Computed values

Calculations on amorphous silicon-carbon-oxygen-hydrogen (20 at.% Si, 25 at.% C, 10 at.% O and 45 at.% H, 2.290 g/cm3) with DFT-r2SCAN (remark: a learned potential made the glass) yield a static dielectric constant of 5.69. Calculations on amorphous arsenic-antimony-selenium-sulfur (15 at.% As, 35 at.% Sb, 45 at.% Se and 5 at.% S) with r2SCAN with HSE06's shift (remark: a learned potential made the glass; this method failed a lab check: Tauc gap, between like materials) yield a calculated Tauc gap of 1.08 eV. With r2SCAN with HSE06's shift, we obtain for amorphous Sb30Ga20Ge20S30 (remark: a learned potential made the glass) a refractive index at 1550 nm of 4.291. With r2SCAN+rVV10, we obtain for amorphous germanium-antimony-tellurium-sulfur (14 at.% Ge, 19 at.% Sb, 20 at.% Te and 47 at.% S) (remark: a learned potential made the glass) a density of 4.132 g/cm³, a Young's modulus of 19.5 GPa, a mean coordination of 2.50, a mean bond length of 2.461 Å and a formation energy of -0.177 eV/atom. With DFT-r2SCAN, we obtain for amorphous Al20.8Hf20.8O29.2N29.2 (remark: a learned potential made the glass) a static dielectric constant of 15.9. With r2SCAN with HSE06's shift, we obtain for amorphous Ti69Bi15La5Te11 oxide (remark: a learned potential made the glass) a calculated Tauc gap of 3.87 eV and a refractive index at 633 nm of 2.352. With DFT-HSE06, we obtain for amorphous Si15.3Al15Y6.6O63.1 (remark: a learned potential made the glass) a calculated gap with tail states of 5.49 eV. With r2SCAN+rVV10, we obtain for amorphous arsenic-tellurium-selenium-sulfur (5 at.% As, 44 at.% Te, 5 at.% Se and 46 at.% S) (remark: a learned potential made the glass) a density of 4.214 g/cm³, a Young's modulus of 15.5 GPa, a mean coordination of 2.17, a mean bond length of 2.479 Å and a formation energy of 0.112 eV/atom. With DFT-r2SCAN, we obtain for amorphous Si15Ge12Te38Se35 (remark: a learned potential made the glass) a static dielectric constant of 12.1. With r2SCAN+D3, we obtain for amorphous germanium-tellurium-sulfur (18 at.% Ge, 45.9 at.% Te and 36.1 at.% S) (remark: a learned potential made the glass) a formation energy of -0.0800 eV/atom. Calculations on amorphous Ge24S76 with a learned potential yield a density of 2.241 g/cm³, a number density of 32.29 atoms/nm³ and a mean coordination of 2.487. With DFT-r2SCAN, we obtain for amorphous Ta77Nb23 oxide (remark: a learned potential made the glass) a static dielectric constant of 20.4. Calculations on amorphous Fe68P22Cr10 with DFT-r2SCAN (remark: a learned potential made the glass) yield a density of 6.891 g/cm³, a mean coordination of 12.1, a mean bond length of 2.569 Å and a formation energy of -0.0966 eV/atom. With DFT-r2SCAN, we obtain for amorphous Ni50B33W17 (remark: a learned potential made the glass) a density of 10.77 g/cm³, a mean coordination of 11.6, a mean bond length of 2.394 Å and a formation energy of -0.0821 eV/atom. With DFT-r2SCAN, we obtain for amorphous B0.466C0.138N0.397:H (42 at.% H, 1.964 g/cm3) (remark: a learned potential made the glass) a static dielectric constant of 5.44. Calculations on amorphous gallium-germanium-arsenic-sulfur (11.5 at.% Ga, 22 at.% Ge, 24 at.% As and 42.5 at.% S) with r2SCAN+D3 (remark: a learned potential made the glass) yield a formation energy of -0.236 eV/atom. Calculations on amorphous Ge47Sb13Se40 with r2SCAN+rVV10 (remark: a learned potential made the glass) yield a density of 5.033 g/cm³, a Young's modulus of 34.7 GPa, a mean coordination of 3.11, a mean bond length of 2.528 Å and a formation energy of -0.0518 eV/atom. Calculations on amorphous As46Se54 with r2SCAN with HSE06's shift (remark: a learned potential made the glass) yield a refractive index at 1550 nm of 2.915. Calculations on amorphous iron-tantalum-chromium-boron (55 at.% Fe, 11 at.% Ta, 9 at.% Cr and 25 at.% B) with DFT-r2SCAN (remark: a learned potential made the glass) yield a density of 8.814 g/cm³, a mean coordination of 12.0, a mean bond length of 2.493 Å and a formation energy of 0.0233 eV/atom. Calculations on amorphous Ge22Si19S29.5Se29.5 with DFT-HSE06 (remark: a learned potential made the glass) yield a calculated gap without tail states of 2.61 eV. With r2SCAN+rVV10, we obtain for amorphous B38N38H24 at 3.210 g/cm³ (remark: a learned potential made the glass) a Young's modulus of 616 GPa, a mean coordination of 3.91, a mean bond length of 1.518 Å, a formation energy of -0.520 eV/atom and a pressure of 48 GPa. With r2SCAN with HSE06's shift, we obtain for amorphous Si19.8Al16.2O64 (remark: a learned potential made the glass) a calculated Tauc gap of 6.38 eV and a refractive index at 633 nm of 1.546. Calculations on amorphous C65B35 at 2.890 g/cm³ with r2SCAN+rVV10 (remark: a learned potential made the glass) yield a Young's modulus of 521 GPa, a mean coordination of 4.08, a mean bond length of 1.596 Å, a formation energy of 0.483 eV/atom and a pressure of 11 GPa. Calculations on amorphous Si69N31 at 2.279 g/cm³ with r2SCAN with HSE06's shift (remark: a learned potential made the glass; this method failed a lab check: refractive index) yield a refractive index at 633 nm of 3.019.